{"compound": "α-cristobalite SiO2(101) with 4.9 single silanols per nm²", "system": "band of the bend of OH bonded to Hf and Zr (mixed with the Hf-O stretch of OH bonded to Hf and Zr; the lower in wavenumber of 2 such; one mode per cell) at the reacting site after the step Hf-O-H* + ZrCl4 → Hf-O-ZrCl3* + HCl (earlier: HfCl4 binds at O-H and loses Cl as HCl, then H2O replaces the grafted group's Cl with OH, releasing HCl (three times)), 1.6 nm² cell", "method": "r²SCAN+rVV10", "remark": "such values missed their lab check in r2SCAN+rVV10; the product may have lower forms", "harmonic frequency ω [cm^-1]": 478}
{"compound": "clean Si(001)-2×1", "system": "band of the symmetric Si-H stretch of SiH2 bonded to two Ge (one mode per cell) at the reacting site after the step SiH2(g) → SiH2* (at the two atoms of one dimer (bare Ge and bare Ge)), 2.4 nm² cell", "method": "PBEsol", "remark": "the product may have lower forms", "harmonic frequency ω [cm^-1]": 2125}
{"compound": "β-Si3N4(0001) with 6.0 NH2 and 6.0 NH per nm²", "system": "band of the twist of NH2 bonded to two Si (mixed with the Mo-N stretch of N bonded to Mo and Si; one mode per cell) at the reacting site before the step N-MoF5* + NH3 → N-MoF4(NH2)* + HF (earlier: MoF6 binds at N-H and loses F as HF; one surface proton had also moved), 1.5 nm² cell", "method": "PBEsol", "remark": "such values missed their lab check in r2SCAN+rVV10", "harmonic frequency ω [cm^-1]": 1130}